DFT results

We ran hybrid DFT (HSE06) on Ir on Ga's site in zinc-blende GaAs in F-43m (charge +1, 1 unpaired electron) (remark: rough, as its electronic state depends on the k-points) and found that its distance from Ir to As (the 4 nearest As) is 2.39 Å and its stretching force constant between Ir and As (the 4 nearest As) is 9.3 eV/Å².